First-principles data

Task: estimate the PBEsol result for Ru2Co5 (R-3m).
Answer: V/N 11.5 A^3/atom

Task: estimate the r2SCAN-L result for CaCdPH (P63mc) (-2% biaxial strain in the (0001) plane).
Answer: V/N 18.6 A^3/atom

Task: estimate the PBEsol result for Pd3Ga7 (Im-3m).
Answer: V/N 16.6 A^3/atom

Q: What does r²SCAN give for Cd$_8$SeS$_3$Te$_4$ (Pm, #6)?
A: The V/N is 30.6 A^3/atom.